Calculated properties

Q: What does GAM give for the (11-20) facet of CuNi2Ru [R3m, No. 160] (3.8 Å thick film) (remark: doubtful)?
A: The magnetic moment per atom is 0.7 μ_B/atom.

Q: What does mTASK give for an In_Sn center in SnCoMg2 [P63/mmc, No. 194] (1 out of 8)?
A: The electronic density of states near the Fermi level (within about 0.4 eV) is 0.648 states/eV per atom.

Q: What does LAK give for an O_i (q = 0) center in SnGeSiO6 [P312, No. 149] (27-atom supercell, elemental reference states) (remark: doubtful: it includes the strain energy of another functional's geometry)?
A: The defect formation enthalpy ΔHf is 4.1 eV.

Task: estimate the PBEsol result for Al substituting for Ag in Ag [Fm-3m] (1 in 27).
Answer: ΔE_sub -0.3 eV